According to DFT (PBEsol), the (101̄) surface plane of Ni₁₂B₃P (Pm) (NSP calculation) has an E_surf of 2.46 J m-2. At the r2SCAN meta-GGA level, the (112) surface plane of Fe₈NiPd₃ (P4/mmm) shows an E_surf of 2.11 J m-2. According to r2SCAN meta-GGA, the (120) surface plane of Cu₁₂Al₄Ge₃SiS₂₀ (P1) (remark: may be polar) has an E_surf of 0.55 J m-2. According to r2SCAN meta-GGA, the (110) surface of LaSiP2F (Pca21) has an E_surf of 0.66 J m-2. At the DFT (PBEsol) level, the (118) surface plane of Rb₂Zn₂P₂Cl (I4/mmm) shows an E_surf of 0.29 J m-2. According to r2SCAN meta-GGA, the (01-18) surface of Sc2VMoC4 (R-3m) has an E_surf of 1.21 J m-2. According to r2SCAN meta-GGA, the (100) surface plane of zinc-blende boron phosphide (remark: may be polar) has an E_surf of 2.43 J m-2. At the r2SCAN meta-GGA level, the (001) surface plane of scheelite-type strontium tungstate shows an E_surf of 0.54 J m-2. According to r2SCAN meta-GGA, the (100) surface plane of garnet-type La₃Sc₂Ga₃O₁₂ (remark: may be polar) has an E_surf of 1.53 J m-2. At the r2SCAN+D4 level, the (401̄) surface plane of antimony telluroiodide (SbTeI) (C2/m) shows an E_surf of 0.19 J m-2. At the r2SCAN meta-GGA level, the (211) surface plane of LiGaAl₂O₅ (Ima2) shows an E_surf of 1.23 J m-2. At the r2SCAN meta-GGA level, the (101) surface plane of Mg₂Ga₄Al (I4/mmm) shows an E_surf of 0.80 J m-2.